DFT results

Ni3Pd (space group Fm-3m, No. 225) | DFT (PBE) | formation energy 0.13 eV per atom
K2PtI6 (space group Fm-3m) | TPSS | formation energy -0.84 eV per atom
InGaPSb (space group Cm, No. 8) | r2SCAN+rVV10 | formation energy -0.21 eV per atom
HfPtS4 (space group C2/m) | PET-MAD-S 1.6+D3(BJ) (machine-learned potential) | formation energy -1.12 eV per atom
Ba2ZrTiO6 (space group P4mm, No. 99) | MS2 (remark: doubtful: it includes the strain energy of another functional's geometry) | formation energy -3.39 eV per atom
Cd7Pb (space group P4/mmm) | PET-OMat-S (machine-learned potential) | formation energy 0.02 eV per atom
LaBiTi2O6 (space group R32, No. 155) | RPBE | formation energy -2.53 eV per atom
KLiTi4O8 (space group F-43m, No. 216) | MACE-MPA-0 (machine-learned potential) | formation energy -2.82 eV per atom
calcium sulphate (space group F-43m, No. 216) | DFT (PBE) | formation energy -2.09 eV per atom; vs experimental value: CaSO4 (orthorhombic, Cmcm): formation enthalpy -1434.1 kJ/mol, or -2.4772 eV/atom (298 K)
V2TaNbS8 (space group C2/m) | optB88-vdW | formation energy -1.21 eV per atom
NaMg14Ta (space group P-6m2, No. 187) | MACE-MPA-0 (machine-learned potential) | formation energy 0.14 eV per atom
strontium stannate (space group Imma, No. 74) | r2SCAN meta-GGA | formation energy -2.51 eV per atom